- CdZnTe2(100) [zincblende (110)] grown on LaYO3(001): r2SCAN+rVV10 with HSE06 band edges valence band offset E_v(CdZnTe2) − E_v(LaYO3) 1.96 eV, conduction band offset E_c(CdZnTe2) − E_c(LaYO3) -2.87 eV
- IrO2(100)/AlInP2(112) [zincblende (110)] stack: r2SCAN+rVV10 (remark: this method failed a lab check: work of separation) work of separation 2.68 J/m^2
- PtSSe on arsenene: HSE06 with r2SCAN's spin-orbit shift computed band gap of arsenene 2.12 eV, computed band gap of PtSSe 2.11 eV
- ZrO2 with a Mo3Pt metal gate: DFT (r2SCAN) (remark: a learned potential made the glass; this method failed a lab check: effective work function on HfO₂) Φ_m,eff 4.17 eV